{"compound": "Ca2MgPt4Ge3", "space_group": "C222", "system": "neutral Pt vacancy (site 2 of 3), 30-atom cell", "method": "DFT (PBEsol)", "electronic DOS in a window of about ±0.4 eV centered on the Fermi energy [states/eV per atom]": 0.470}
{"compound": "orthorhombic BaO6PbTa2", "space_group": "Cmmm", "system": "S_O defect (6-fold site), 1 in 18", "method": "DFT (r2SCAN)", "electronic DOS in a window of about ±0.4 eV centered on the Fermi energy [states/eV per atom]": 0.298}
{"compound": "hexagonal AuC3V4", "space_group": "P63/mmc", "system": "Ni_Au defect, 25% Ni", "method": "DFT (r2SCAN)", "lattice parameter along the a axis [Å]": 2.913, "c-axis lattice parameter [Å]": 22.75, "mean distance between the dopant and its 12 nearest neighbours [Å]": 2.732, "ΔV_atom/V_atom [%]": -1.768}
{"compound": "orthorhombic NaC (disodium acetylide)", "space_group": "Immm", "system": "Ba_Na defect, 1 in 16", "method": "DFT (PBEsol)", "remark": "doubtful: the moment doesn't fit the electron count, so bands are partly filled on this k-mesh", "net magnetic moment of the simulation cell (spin only) [μB]": 0.555, "highest spin moment of any atom [μB]": 0.032}
{"compound": "orthorhombic STe2Zn3", "space_group": "Imm2", "method": "SevenNet-0+D3(BJ) (machine-learned potential)", "frequency of the lowest Γ-point optical mode (negative values denote imaginary frequencies) [cm^-1]": 44.98}
{"compound": "rhombohedral AsO3Sc", "space_group": "R3m", "system": "Ge_As defect, 1 in 7", "method": "DFT (r2SCAN)", "remark": "doubtful: two programs disagree under PBEsol", "highest spin moment of any atom [μB]": 0.342}
{"compound": "trigonal ErO8P2Rb3", "space_group": "P-3m1", "method": "DFT (PBEsol)", "lattice parameter along the a axis [Å]": 5.685, "c-axis lattice parameter [Å]": 7.987}
{"compound": "monoclinic BiLaNa2Te4", "space_group": "P2/m", "system": "Bi_i⁰ defect, 32-atom cell", "method": "DFT (LDA)", "remark": "doubtful: the moment doesn't fit the electron count, so bands are partly filled on this k-mesh", "calculated max. energy gap near E_F [eV]": 0.327, "calculated energy separation between the highest filled and lowest empty states [eV]": 0.000}
{"compound": "Nb2WB6", "space_group": "R-3m", "method": "PET-OMAD-S (machine-learned potential)", "shear sound speed (polycrystalline) [km/s]": 4.414, "θ_D^el [K]": 701.2}
{"compound": "tetragonal CoMo2Ti3", "space_group": "P4/mmm", "system": "V_Ti⁰ defect (14-fold site), 24-atom cell, from the pure elements", "method": "DFT (r2SCAN)", "formation enthalpy [eV]": 3.60}
{"compound": "monoclinic N5Zr4", "space_group": "C2/m", "system": "(001) facet, 20.4 Å film", "method": "DFT (PBEsol)", "WF [eV]": 3.70}
{"compound": "monoclinic Ga5N6Sc", "space_group": "C2/m", "method": "M05", "calculated E_gap [eV]": 3.73}